{"compound": "a-Si2N2O with 1.7 NH2/nm², 3.4 OH/nm² and 3.4 NH/nm²", "system": "F atom (bonded to C; one of 6 alike) of intact adsorbed hexafluoroacetylacetone (enol), coverage 0.85 per nm²", "method": "r2SCAN ΔSCF on r2SCAN+rVV10 geometries", "remark": "not checked against measurements; one small patch, and a learned potential made the glass; the surface is metastable, as it has a lower form; at best metastable, as a reacted form is lower", "core-level F 1s binding-energy shift relative to F bonded to C in gaseous Hhfac, a mean over 6 such atoms [eV]": -1.27, "initial-state part of the F 1s shift (relative to F bonded to C in gaseous Hhfac, a mean over 6 such atoms) [eV]": -0.56, "final-state (screening) part of the F 1s shift (relative to F bonded to C in gaseous Hhfac, a mean over 6 such atoms) [eV]": -0.71}
{"compound": "hydroxylated monoclinic HfO2(-111), with 2.3 terminal OH, 2.3 bridging OH and 2.3 H2O per nm²", "system": "F atom (bonded to Hf of the surface) of reacted F2 (split into 2 × F (on Hf)), coverage 0.76 per nm²", "method": "HSE06 ΔSCF on r2SCAN+rVV10 geometries", "remark": "not checked against measurements; other products may be lower", "F 1s binding energy shift relative to F bonded to F in gas-phase F2 [eV]": -8.40}
{"compound": "bare anatase TiO2(101)", "system": "F atom (bonded to Xe, and to Ti of the surface) of intact adsorbed XeF2, coverage 0.86 per nm²", "method": "PBEsol ΔSCF on r2SCAN+rVV10 geometries", "remark": "not checked against measurements; at best metastable, as a reacted form is lower; less sure, as electrons probably drifted into a level that the hole pulls down", "ΔBE(F 1s) vs. F bonded to Xe in XeF2(g) [eV]": -0.42}
{"compound": "bare W(110)", "system": "F atom (in F3W; bonded to W, and to W of the surface; one of 2 alike) of the adsorbed product of the step WF4* → WF3* + F* (earlier: WF6 dissociates at its bond to F, then the fragment gives F to the face), coverage 0.88 per nm²", "method": "RPBE ΔSCF on r2SCAN+rVV10 geometries", "remark": "not checked against measurements; the product may have lower forms", "F 1s binding energy shift relative to F bonded to W in gas-phase WF6 (work function of the adsorbate-free surface added) [eV]": -3.82}